{"formula": "wurtzite gallium nitride", "case": "complex of a Fe substitutional on Ga and a Li substitutional on Ga (FeGa–LiGa), charge -2, spin 5/2, about Cs symmetry, nucleus: Ga with 4 N at 1.88 to 1.99 Å, 3.14 Å from the atom with the most spin, mean of 2 alike", "xc": "r2SCAN on HSE06 geometries", "quadrupole coupling eQVzz/h of ⁶⁹Ga [MHz]": -17.9, "net spin on the atom (in its Voronoi cell) [electrons]": 0.019}
{"formula": "β-gallium oxide", "case": "Mo substitutional on Ga (MoGa), charge +1, spin 1, on the Ga site with 6 O at a mean 2.00 Å, about C1 symmetry, nucleus: Ga with 6 O at 1.92 to 2.13 Å, 3.16 Å from the atom with the most spin", "xc": "DD-PBE0 on HSE06 geometries", "quadrupole coupling eQVzz/h of ⁶⁹Ga [MHz]": 12.2, "net spin on the atom (in its Voronoi cell) [electrons]": 0.006}
{"formula": "monoclinic zirconia", "case": "complex of a C substitutional on O and a Ga substitutional on Zr (CO–GaZr), charge +2, spin 1/2, on the O site with 3 Zr at a mean 2.09 Å, about C1 symmetry, nucleus: Ga with 1 C at 1.90 Å and 4 O at 1.93 to 2.04 Å, part of the defect, 1.9 Å from the atom with the most spin", "xc": "PBEsol on HSE06 geometries", "quadrupole coupling eQVzz/h of ⁶⁹Ga [MHz]": -26.3, "net spin on the atom (in its Voronoi cell) [electrons]": 0.033}
{"formula": "IGZO", "sg": "P2/m", "case": "Os substitutional on Ga (OsGa), Ga and Zn ordered in rows, charge 0, spin 3/2, about Cs symmetry, nucleus: Ga with 5 O at 1.92 to 2.00 Å, 3.19 Å from the atom with the most spin", "xc": "r2SCAN on HSE06 geometries", "quadrupole coupling eQVzz/h of ⁶⁹Ga [MHz]": 14.2, "net spin on the atom (in its Voronoi cell) [electrons]": -0.003}